diamond cubic Si (Fd-3m), Se on Si's site next to interstitial Ni, charge 0 by r²SCAN (remark: such values missed their lab check; one k-point can split like atoms by about 0.3 eV; the frozen core may make Si's shifts 10 to 20% too large) => initial-state Si 2p binding-energy shift from the perfect crystal (one atom 3.7 Å from the defect's centre) 0.50 eV, initial-state Si 2p binding-energy shift from the perfect crystal (one atom 3.9 Å from the defect's centre) 0.16 eV, initial-state Si 2p binding-energy shift from the perfect crystal (one atom 4.0 Å from the defect's centre) 0.08 eV, initial-state Si 2p binding-energy shift from the perfect crystal (mean over 2 atoms 4.1 Å from the defect's centre) 0.12 eV, initial-state Si 2p binding-energy shift from the perfect crystal (mean over 2 atoms 5.0 Å from the defect's centre) 0.10 eV
4H-silicon carbide, silicon vacancy neighboring arsenic on the silicon site, 4H stacking, defect charge -3, Si site with 4×C at 1.88 to 1.89 Å plus Si site with 4×C at 1.89 to 1.90 Å by r²SCAN (remark: such values missed their lab check) => initial-state Si 2p binding-energy shift from the perfect crystal (mean over 2 atoms 3.4 Å from the defect's centre) -1.54 eV, initial-state C 1s binding-energy shift from the perfect crystal (one atom 3.4 Å from the defect's centre) -2.71 eV, initial-state Si 2p binding-energy shift from the perfect crystal (mean over 2 atoms 4.0 Å from the defect's centre, the lower in value of 2 sorts there) -1.52 eV, initial-state Si 2p binding-energy shift from the perfect crystal (one atom 4.0 Å from the defect's centre, the higher in value of 2 sorts there) -1.46 eV, initial-state Si 2p binding-energy shift from the perfect crystal (one atom 4.5 Å from the defect's centre) -1.45 eV